rhombohedral Sc₂PBi (space group R-3m), neutral hydrogen in an interstitial position, 28-atom cell
functional: DFT-r2SCAN
maximum displacement of a host atom from its unrelaxed position: 0.154 angstrom

monoclinic La₂PtCuGe₄ (space group C2)
functional: DFT-HSE06
electronic density of states near the Fermi level (within about 0.4 eV): 0.268 states/eV per atom

orthorhombic Cu₂ZnGeS₂Te₂ (space group Fmm2)
functional: DFT-r2SCAN
reflectance R at λ = 589 nm: 26.64 %
589 nm refractive index: 2.957
imaginary part of the refractive index at 589 nm: 0.683
193 nm refractive index: 2.108
imaginary part of the refractive index at 193 nm: 1.976

davemaoite (CaSiO₃) (space group Pm-3m), substitutional molybdenum on the silicon site, 1 in 8
functional: DFT-HSE06
computed occupied-unoccupied gap: 1.673 eV
total spin moment ms of the cell: 2 μ_B

SrZnSn2 (space group P21/m), Ga substituting for Zn, 12.5% Ga
functional: vdW-DF2
electronic density of states near the Fermi level (within about 0.4 eV): 0.282 states/eV per atom

monoclinic Cu₃Si (space group C2/m)
functional: DFT-HSE06
electronic density of states near the Fermi level (within about 0.4 eV): 0.250 states/eV per atom

monoclinic Ba₄Cu₃ (space group C2/m)
functional: DFT-PBEsol
formation enthalpy: 0.08 eV/atom

hexagonal CsZnAs (space group P-6m2)
functional: DFT-r2SCAN
computed Eg (direct): 0.807 eV

trigonal HfPt₃Se₅Te₃ (space group P3m1)
functional: rVV10
electronic density of states near the Fermi level (within about 0.4 eV): 0.344 states/eV per atom

monoclinic Hf₂ZrS₄Te₂ (space group C2/m)
functional: rVV10
average volume per atom: 26.4 Å^3/atom

VMoNbS6, sheet
functional: HISS
E_vac − E_CBM: 5.90 eV

rhombohedral Mg₄PtSi₂ (space group R-3m)
functional: DFT-HSE06
electronic density of states near the Fermi level (within about 0.2 eV): 0.331 states/eV per atom